Computed values

Within PBEsol + Boltzmann transport with a constant relaxation time, LaPt₅ (space group P6/mmm, hexagonal) (r2SCAN-relaxed structure) (remark: the same calculation in r2SCAN missed its lab check on Hall coefficients for a constant mean free path; so anisotropic that a polycrystal's value can lie far from the mean) is found to have an initial slope dρ_H/dB of the ordinary Hall resistivity for B ∥ a at 295 K (negative if electron-like) of 0.607 ×10⁻¹⁰ m³/C, a normal Hall coefficient at 295 K in a weak magnetic field parallel to c (negative for n-type conduction) of 2.97 ×10⁻¹⁰ m³/C and an ordinary Hall effect (OHE) coefficient averaged over orientations at 295 K (weak field, negative for electrons) of 1.39 ×10⁻¹⁰ m³/C.
Within rev-vdW-DF2, A15 trimolybdenum silicide (space group Pm3̄n, cubic) is found to have a d_min(Mo-Mo) of 2.446 Å and a shortest Mo-Si interatomic distance of 2.734 Å.
Within scalar-relativistic MP2, the isolated neutral Mn–Zr diatomic system (lowest state found, impact parameter b = 0, vs. Ecm) (remark: not checked against measurements; far from CCSD(T), as second order isn't enough) is found to have a r_min at 30 eV of 1.184 Å.
an NbOI2-type monolayer of NbOI2 (at -2% strain along the metal-oxygen chain axis with the other axis held, relaxed from a polar start) was studied in LDA (remark: not checked against measurements; it has no polar well), where its valence band edge referenced to the upper vacuum level equals -5.276 eV and its E_CBM w.r.t. the vacuum above the top surface equals -4.755 eV.
F segregant at the N-terminated Ir(111)/TiN(111) coincidence interface (1 solute per 1.02 nm², 16:13 surface unit cell match, twist angle 13.9°, TiN strain 0.8% and 0.8%) was studied in r²SCAN (remark: not checked against measurements; an idealized interface, with no sites tried inside the TiN), where its surface segregation energy E_seg^surf relative to substitution in bulk Ir, solute on the Ir fracture surface (negative if bound) equals -4.40 eV.
the reaction cyclo[C(CH2CH3)(SiH2)CHCHCHCH]* → (EtCp)* + SiH2* on Ni/Si-terminated NiSi(111) was studied in harmonic transition-state theory on rev-vdW-DF2 (remark: this method missed its lab check on barriers; a lower path, on which other bonds change too, may exist), where its lg(k_fwd/s⁻¹) at 200 °C equals 4.1, its lg(k_fwd/s⁻¹) at 300 °C equals 6.0, its lg(k_fwd/s⁻¹) at 400 °C equals 7.3 and its log₁₀(k_−1/s⁻¹), reverse step, per site with θ = 1 for each reacting adsorbate, T = 300 °C equals -1.1.
Within a mean-field microkinetic model on optB88-vdW//rev-vdW-DF2 (worse than guessing on published processes), thermal ALD of Ir on Ir(111) from IrH(PF3)4, then N2O (doses: 10 Pa for 2 s then 100 Pa for 10 s, with 5 s purges) (remark: this model missed its lab check) is found to have a minimum ALD-window substrate temperature (50–400 °C scanned) of 50 °C.
molybdenum disilicide (space group I4/mmm, tetragonal) (C11b, compression ∥ [100], all other σij = 0) was studied in r²SCAN, where its lowest phonon frequency at 8% compressive strain (small-supercell wavevectors, translational modes excluded, negative if imaginary) equals 4.78 THz and its lowest phonon frequency at 10% compressive strain (small-supercell wavevectors, translational modes excluded, negative if imaginary) equals 2.86 THz.